Computed values

The reaction La-O + H2 → La-H + H-O of one molecule with one La-O bond in amorphous phase of La2Si2O7 (at one 2.36 Å bond picked for a low transition state and for a low product, with the attacked La bonded to 7 O, and the leaving O to 3 La at angles of 109° and 110° to the bond) was studied in r2SCAN on r2SCAN+rVV10 geometries (remark: barely checked against measurements; a learned potential made the glass; probably about 0.2 eV too low, to judge by coupled cluster on molecules; the search is unsure in glasses with a metal; includes the molecule's move from another atom, where it may react more easily; the attacked bond doesn't fully break), where its activation energy Ea from the lowest-energy pre-reaction state at the bond equals 0.34 eV.
Within HSE06, interstitial O near the interface of amorphous Al2O3 on amorphous InGaZn4O7 (0.3 Å into the amorphous Al2O3 from interface 2, bonded to 3 Al at charge 0, bonded to 3 Al at charge -2, Fermi level at the VBM of amorphous InGaZn4O7, against O2 molecules) (remark: one site in one model; the defect moves or rebonds away from this site; not checked against measurements) is found to have a ΔEf, charge state 0 of 0.67 eV.
Within HSE06 on r2SCAN geometries, an O atom (bonded to 1 Ga and 3 Zn; 3.90 Å from the defect) at interstitial H (charge -1; as a hydroxyl; nearest metals Ga at 2.2 Å, Ga at 2.2 Å, Zn at 2.4 Å, Ga at 2.9 Å and Ga at 3.1 Å) in amorphous gallium-zinc oxide (2:1 Ga:Zn) (remark: such values missed their lab check; a learned potential made the glass; metals trap two of the electrons) is found to have a ¹⁷O C_Q of -1.57 MHz.
C on Al's site next to a vacancy of Al in alpha-Al2O3 [R-3c] (charge +2, spin 2, about C1 symmetry, nucleus: O with 4 Al at 1.87 to 1.99 Å, 9.97 Å from the atom with the most spin) was studied in HSE06 (remark: the ground state is unsure), where its p-projected spin magnetization within the atom's PAW sphere equals 0.117 electrons.
Within HSE06, a scandium–boron defect pair (Sc_Ga–B_Ga) in GaN (gallium mononitride) (charge +1, spin 1/2, about Cs symmetry, nucleus: N with 4 Ga at 1.93 to 1.96 Å, 2.98 Å from the atom with the most spin, mean of 2 alike) is found to have a ¹⁴N isotropic hyperfine coupling constant of 3.94 MHz, a ¹⁴N anisotropic hyperfine constant b (A∥ = a + 2b) of 2.61 MHz, a ¹⁴N nuclear quadrupole coupling constant of 0.16 MHz, a η_EFG of 0.55, a ∫(ρ↑ − ρ↓) dV over the atom's Voronoi cell of 0.045 electrons and a net s-electron spin within the atom's projector augmented-wave sphere of 0.002 electrons.
Within r2SCAN, an In vacancy near the interface of Al2O3 on an In-terminated InP(001) surface (9.4 Å into the InP from interface 2, the lower cation-terminated (001) face of InP against Al2O3, at a site bonded to 4 P) (remark: one site in one model; the defect moves or rebonds away from this site; the same calculation in HSE06 missed its lab check) is found to have a thermodynamic charge-state transition energy (+1/-3) from the valence band top of InP of 0.81 eV.
Within r2SCAN, an O atom (bonded to 2 Ga and 1 Zn; to 1 Ga and 2 Zn without the defect; 1.81 Å from the defect) at an O vacancy with one H 2.8 Å away (charge -1; as H on metal; the missing O was bonded to 2 Ga and 1 Zn; the metals nearest to the vacant site are Ga at 1.5 Å, Zn at 1.9 Å, Ga at 2.1 Å, Zn at 3.3 Å and Ga at 3.4 Å) in amorphous Ga-Zn oxide (Ga:Zn = 1:1) (remark: such values missed their lab check; a learned potential made the glass; metals trap two of the electrons) is found to have a ¹⁷O C_Q of 4.50 MHz and a quadrupolar asymmetry of 0.23.
an isolated indium adatom on TiN(111) with NH groups filling all nitrogen sites of the next growth layer was studied in r2SCAN+rVV10 (remark: this method missed its lab check on metal adatoms; an idealized termination), where its adatom adsorption energy, E_ads = E(slab+atom) − E(slab) − E(atom) equals -2.007 eV.
O3(a) → O2(a) + O(a) on Ru(10-15) precovered with 2.2 trimethylenemethane/nm² (1.35 nm² cell, tmm: trimethylenemethane) was studied in harmonic transition-state theory on r2SCAN+rVV10//rev-vdW-DF2 (remark: the same calculation in rev-vdW-DF2 missed its lab check on clean surfaces' barriers; the layer has a lower arrangement that the search missed; the layer rearranges into a higher form than its reference, and a lower one may exist; the search may have missed a lower arrangement of the layer; the barrier may be far too high, as the top wasn't joined to the reactant; any barrier to entering the layer is left out; no saddle, as the path falls straight to the products; further bonds break past the saddle), where its decadic logarithm of the reactive sticking coefficient at 300 °C in the absence of blocking by the layer equals 0.0.
Within r2SCAN+rVV10, the reaction Si-H* + Ge2H6 → Si-GeH3* + GeH4 (ligand exchange on a hydrogen-ended surface; GeH3 = germyl) on H:Si(100)-2×1 with both atoms of every dimer singly terminated (1.18 nm² cell) is found to have a TS bond length of the new H-Ge bond of 1.72 Å, a TS bond length of the new Ge-Si bond of 2.97 Å, a saddle-point distance R(Si···H) of the bond broken in the reaction of 1.78 Å, a Ge-Ge distance at the transition state (a bond that the reaction breaks) of 2.86 Å and a lower bound on the imaginary frequency of the transition state of 418 1/cm.
Within transition-state theory with Eckart tunneling on ωB97M-V//ωB97X-D3(BJ), the gas-phase protolysis Ir(EtCp)(CO)2 + HCl → IrCl(CO)2 + EtCpH (EtCpH: 1-ethylcyclopentadiene) (remark: this method missed its lab check on rates; a lower saddle may exist) is found to have a decadic logarithm of the reaction rate constant in cm³ per molecule per second at 100 °C in the high-pressure limit of -31.0, a decadic logarithm of the reaction rate constant in cm³ per molecule per second at 200 °C in the high-pressure limit of -27.4, a decadic logarithm of the reaction rate constant in cm³ per molecule per second at 300 °C in the high-pressure limit of -25.0 and a decadic logarithm of the reaction rate constant in cm³ per molecule per second at 400 °C in the high-pressure limit of -23.2.
Within r2SCAN+rVV10, the band of the rock of CH3 bonded to two Al (mixed with the Si-O stretch of OH bonded to Al and Si; the higher in wavenumber of 2 such; one mode per cell) at the reacting site after the step O-SiMe3* + Al2Me6 → O-Al2Me5* + SiMe4 (earlier: SiMe3(NMe2) binds at O-H and loses NMe2 as HNMe2) on OH-terminated α-cristobalite SiO2(101) with 4.9 single Si-OH groups per nm² (1.6 nm² cell) (remark: the product may have lower forms) is found to have a contribution of the assigned motion to the band of 42 %.
Within DD-PBE0 on HSE06 geometries, an yttrium–strontium defect pair (Y_Hf–Sr_Hf) in ordered Hf0.5Zr0.5O2 [Pc] (polar orthorhombic phase, Hf and Zr in alternate (001) planes, charge 0, spin 1/2, about C1 symmetry, nucleus: Sr with 8 O at 2.34 to 2.86 Å, part of the defect, 2.45 Å from the atom with the most spin) (remark: a lower, rearranged state exists; the isotropic part lacks core polarization) is found to have an isotropic ⁸⁷Sr hyperfine coupling constant of 0.56 MHz and a dipolar hyperfine coupling constant T of ⁸⁷Sr (A∥ = a_iso + 2T) of -0.64 MHz.
Within harmonic transition-state theory on optB88-vdW//rev-vdW-DF2, the reaction Si2H6* → 2 SiH3* on Co/Si-terminated CoSi(100) precovered with 0.6 iPr-dad per nm² (1.56 nm² cell, iPr-dad: 1,4-diisopropyl-1,4-diazabutadiene) (remark: the same calculation in rev-vdW-DF2 missed its lab check on clean surfaces' barriers) is found to have a log10 of the reverse rate constant in s⁻¹ at 300 °C, per site at unit coverages of 5.0 and a decadic logarithm of the reactive sticking coefficient at 300 °C in the absence of blocking by the layer of 0.0.
Within PBE0-D3(BJ)//ωB97X-D3(BJ), the product complex of the gas-phase ligand exchange Sc(MeCp)3 + AlCl3 → Sc(MeCp)2Cl + Al(MeCp)Cl2 (singlet) (remark: not checked against measurements) is found to have a ΔH(298 K) relative to separated reactants of -189.9 kJ/mol.
Within r2SCAN, an O atom (bonded to 1 In, 1 Ga and 1 Zn; 3.33 Å from the defect) at an O vacancy with one H 3.6 Å away (charge -1; as H on metal; the missing O was bonded to 2 In and 1 Zn; the metals nearest to the vacant site are Zn at 1.4 Å, Ga at 1.5 Å, In at 2.4 Å, Zn at 2.9 Å and Zn at 3.5 Å) in InGaZnO4 (amorphous, quench rate = 3 K/ps) (remark: not checked against measurements; a learned potential made the glass; metals trap two of the electrons, and in HSE06 such forms are almost never as stable as charge +1; without the cell's charged background, about 0.2 eV higher per unit of positive charge; with the core hole its sign may differ) is found to have a ΔEB(O 1s, initial state) with respect to the pristine-film O average of -0.26 eV and a ΔEB(O 1s, initial state) with respect to the same site in the defect-free cell of -0.11 eV.
Within RPBE at r2SCAN's lattice, a nitrogen dopant on an oxygen site in polar orthorhombic hafnium dioxide [Pca2_1] (charge +2, at a 3-fold site of O, C1 symmetry) is found to have a bond length r(N–O) in the defect centre of 1.414 Å.
Within optB88-vdW on rev-vdW-DF2 geometries, an ordered monolayer of the carboxylic acid C12H22O2 (R-COOH → RCOO* + ½ H2, R = undec-10-enyl) on unfunctionalized RuAl(110) (5.32 molecules per nm², 2 per cell) (remark: not checked against measurements; r2SCAN+rVV10's magnetism here may be an artefact) is found to have a SAM formation energy per molecule vs the unfunctionalized surface and gas-phase precursor (negative if exothermic) of -2.71 eV.
Within PBEsol on HSE06 geometries, a scandium–carbon defect pair (Sc_Zr–C_O) in monoclinic zirconium oxide (charge +1, spin 1, on the O site with 3 Zr at a mean 2.09 Å, about C1 symmetry, nucleus: Zr with 6 O at 2.10 to 2.23 Å and 1 C at 2.37 Å, 2.37 Å from the atom with the most spin) (remark: the isotropic part is numerically unsure by about 3 MHz; the isotropic part lacks core polarization) is found to have a ⁹¹Zr Fermi contact term A_iso of -33.9 MHz.
V_O with 2 added H near the a-HfO2/a-SiO2 interface (5.5 Å into the amorphous HfO2 from interface 1) was studied in HSE06 (remark: one site in one model; not checked against measurements), where its E_bind (>0 if bound) with respect to 2 separate H_i at 3.8 Å inside a-HfO2, EF at the a-HfO2 conduction-band minimum equals -0.64 eV.
Within r2SCAN+rVV10, the band of the symmetric Ir-O stretch of OH bonded to two Ir (one mode per cell) at the reacting site after the step H2O → OH* + H* (H2O dissociates at a bond to H) on clean Ir(111) (1.0 nm² cell) (remark: not checked against measurements; the product may have lower forms) is found to have an IR intensity per cell with the field normal to the surface of 4.8 km/mol.
Within r2SCAN, substitutional F at the O site in a-InGaZnO with In:Ga:Zn = 4:2:3 (mean over sites) (remark: a learned potential made the glass; not checked against measurements; a lower hop is often missed; one hop doesn't show how mobile it is) is found to have a lowest single-hop migration barrier of F, charge +1 of 1.62 eV.
Within HSE06 ΔSCF on r2SCAN+rVV10 geometries, a Ga atom (in C2H6GaO; bonded to O and C, and to 2 O of the surface) of the adsorbed product of the step O-GaEt2* + H2O → O-GaEt(OH)* + C2H6 (earlier: GaEt3 binds at O-H and loses Et as C2H6) on hydroxylated bixbyite In2O3(111), with 3.4 bridging OH per nm² (coverage 0.56 per nm²) (remark: not checked against measurements; the product may have lower forms) is found to have a gallium 2p3/2 core-level binding-energy shift relative to gas-phase TEG Ga bonded to 3 C of -1.25 eV.
a non-defective Si-O bond near the interface of a nitrided SiO2 layer on Si(001) (0.9 Å into the amorphous SiO2 from interface 1, total charge 0, reaction: among the atoms of Si-O + H2O, a step that breaks O-H and forms Si-O and O-H) was studied in HISS + transition-state theory with a kT/h prefactor (remark: one path at one site in one model; a more direct path may be much lower; a higher saddle may be missing; not checked against measurements), where its log10 kr (s⁻¹, ZPE-corrected, T = 125 °C) equals 6.1 and its log10 kr (s⁻¹, ZPE-corrected, T = 400 °C) equals 9.1.